First-principles data

With r2SCAN+rVV10, we obtain for the reaction O-H* + (O)2Si(SiCl3)Cl* → (O)3Si(SiCl3)* + HCl (later ligand exchange; following O-H* + Si2Cl6 → O-Si(SiCl3)Cl2* + HCl and then O-H* + O-Si(SiCl3)Cl2* → (O)2Si(SiCl3)Cl* + HCl; the grafted Si is bonded to two O of the surface; SiCl3 = trichlorosilyl) on amorphous SiO2 with 4.1 OH per nm² (1.45 nm² cell) (remark: one patch of a glass that a learned potential made) a H-Cl distance at the transition state (a bond that the reaction forms) of 1.78 Å, a Si-O distance at the transition state (a bond that the reaction forms) of 1.98 Å, a O-H distance at the transition state (a bond that the reaction breaks) of 1.05 Å, a Si-Cl distance at the transition state (a bond that the reaction breaks) of 2.80 Å and a lower bound on the transition state's imaginary frequency of 98 cm-1.
With r2SCAN+rVV10, we obtain for the reaction MoO2Cl* + H2 → MoHO2* + HCl on a-TiO2 (4.1 OH/nm²) bearing O-MoO2Cl* from O-H* + MoO2Cl2 → O-MoO2Cl* + HCl (simulation cell cross-section 1.46 nm²) (remark: one patch of a glass that a learned potential made; the precursor's own reaction is doubtful) a H-Cl distance at the transition state (a bond that the reaction forms) of 1.69 Å, a Mo-H distance at the transition state (a bond that the reaction forms) of 1.89 Å, a H-H distance at the transition state (a bond that the reaction breaks) of 0.93 Å, a Mo-Cl distance at the transition state (a bond that the reaction breaks) of 2.89 Å, a lower bound on the transition state's imaginary frequency of 366 cm-1 and a zero-point correction to the transition-state energy (relative to the separated reactants) of 0.11 eV.
With r2SCAN+rVV10, we obtain for the reaction O-H* + AlCl3 → O-AlCl2* + HCl (first ligand exchange) on hydroxylated α-Al2O3(0001) surface (15.3 bridging OH nm⁻²) (periodic surface cell, 1.37 nm²) a H-Cl distance at the transition state (a bond that the reaction forms) of 1.40 Å, a Al-O distance at the transition state (a bond that the reaction forms) of 1.83 Å, a O-H distance at the transition state (a bond that the reaction breaks) of 1.50 Å, a Al-Cl distance at the transition state (a bond that the reaction breaks) of 3.04 Å and a lower bound on the transition state's imaginary frequency of 121 cm-1.
With r2SCAN+rVV10, we obtain for the reaction O-H* + O-HfCl3* → (O)2HfCl2* + HCl (later ligand exchange; following O-H* + HfCl4 → O-HfCl3* + HCl; the grafted Hf is bonded to one O and one OH of the surface) on Si(100)-(2×1), with one OH and one H on each dimer, and every OH on the same side of the row (1.18 nm² cell) a H-Cl distance at the transition state (a bond that the reaction forms) of 1.44 Å, a O-H distance at the transition state (a bond that the reaction breaks) of 1.37 Å, a Hf-Cl distance at the transition state (a bond that the reaction breaks) of 2.77 Å and a lower bound on the transition state's imaginary frequency of 370 cm-1.